DFT results

Crystal & Symmetry & Theory & Remark & Energy of mixing from InSb and AlSb in the F-43m structure [meV/atom] \\
\hline
cubic ordered Al$_{0.25}$In$_{0.75}$Sb & P$\bar{4}$3m & MACE-MPA-0 (machine-learned potential) & - & -0.837 \\
cubic ordered Al$_{0.75}$In$_{0.25}$Sb & P$\bar{4}$3m & PBE0 & doubtful: it includes the strain energy of another functional's geometry & 5.687 \\